First-principles data

* hydroxyl-terminated monoclinic HfO$_2$ ($\bar{1}$11) (terminal OH: 2.3 nm⁻², bridging OH: 2.3 nm⁻², H$_2$O: 2.3 nm⁻²), surface Hf atom (bonded to 6 O, and to Cl of the adsorbate; 1.9 Å below the adsorbate-free surface's top heavy atom; one of 2 alike) beside reacted Si2Cl6 (split into Cl4Si2 (on O) and 2 × Cl (on Hf)), surface concentration Γ = 0.76 nm⁻²: r²SCAN+rVV10 (remark: other products may be lower) smallest bonded Hf–O distance 2.08 Å, max. Hf-O bond distance 2.20 Å, Hf(surface)-Cl(adsorbate) bond distance 2.56 Å